Task: estimate the r²SCAN result for ScTaO4 [Pnc2].
Answer: O a-axis RMS displacement at 298 K 0.072 Å, root mean square displacement (RMSD) of O along the crystallographic b axis at 298 K 0.075 Å and √⟨u_c²⟩ of O at 298 K 0.074 Å

Q: What does r2SCAN+U give for CaCrF4 [I4/mcm, No. 140]?
A: The √⟨u_c²⟩ of Ca at 298 K is 0.084 Å, the square root of the mean-square displacement (MSD) of Ca along an axis normal to c at 298 K is 0.082 Å, the √⟨u_c²⟩ of Cr at 298 K is 0.076 Å, the square root of the mean-square displacement (MSD) of Cr along an axis normal to c at 298 K is 0.093 Å, the √⟨u_c²⟩ of F at 298 K is 0.109 Å and the square root of the mean-square displacement (MSD) of F along an axis normal to c at 298 K is 0.106 Å.

Q: What does r²SCAN give for Ba3MgPt2O9 [P63/mmc, No. 194]?
A: The √⟨u_c²⟩ of O at 298 K is 0.097 Å and the square root of the mean-square displacement (MSD) of O along an axis normal to c at 298 K is 0.093 Å.

Task: estimate the r2SCAN+U result for NaCoF3 [Pnma, No. 62].
Answer: F a-axis RMS displacement at 298 K 0.112 Å, root mean square displacement (RMSD) of F along the crystallographic b axis at 298 K 0.120 Å and √⟨u_c²⟩ of F at 298 K 0.114 Å